Computed values

Q: What does r2SCAN+rVV10 give for Br5In2SrTl (space group Cmc2_1, No. 36)?
A: The 6s orbital population per Tl atom (occupied states) is 1.9, the occupied Tl 6s band centre relative to the VBM is -4.34 eV, the 6p orbital population per Tl atom (occupied states) is 0.8, the 5s orbital population per In atom (occupied states) is 1.9, the occupied In 5s band centre relative to the VBM is -2.63 eV and the 5p orbital population per In atom (occupied states) is 0.8.